DFT results

GGA-PBE gives ordered Sn0.125Ge0.875 (space group #146) (+2.4% equibiaxial strain in (0001)) a strain normal to the (0001) plane of -2.183 %.